When Al6SbAs5 in #8 is calculated with r²SCAN+rVV10, the calculated lowest direct bandgap is 0.395 eV.
When Mn2CoGa in F-43m (+1.2% biaxial strain in the (001) plane) is calculated with DFT (r2SCAN) (remark: without LO-TO splitting), the highest phonon wavenumber at q = 0 (without LO–TO splitting) is 284 cm^-1.